Simulation summary

r2SCAN+rVV10 gives bis(ethylcyclopentadienyl)ruthenium adsorbed on amorphous Si$_3$N$_4$ with F and NH surface densities of 4.3 and 4.3 nm⁻², respectively (supercell area of 1.16 nm²) (remark: crowded by its periodic images; one patch of a glass that a learned potential made; the slab has a lower form) a nearest-neighbor distance from the molecule's H to surface F of 2.35 Å and a q$_{Bader}$ of the adsorbed molecule of 0.03 e.